{"formula": "monoclinic Ga3 In1 O6", "sg": "Cm", "xc": "PBEsol", "V/N [Å³ per atom]": 11.5}